{"compound": "WMoSeTe3", "space_group": "Pm", "system": "2D form, layer count 1", "method": "DFT-LDA", "remark": "doubtful", "ionization energy [eV]": 5.26}
{"compound": "(100) SnGeO4 surface", "space_group": "P-421m", "system": "thickness t = 9.2 Å", "method": "HSE06@PBE", "ionization energy [eV]": 9.31}